{"formula": "diamond cubic Si", "case": "substitutional C impurity adjacent to a Cl interstitial, C1-symmetric defect with net charge +1", "xc": "HSE06 at r²SCAN's lattice", "shortest C–Si bond length at the defect (64-site supercell, single k-point) [Å]": 1.934, "Cl–Si separation averaged over 2 neighbours of the defect's chlorine atom (64-site supercell, single-k-point sampling) [Å]": 2.141}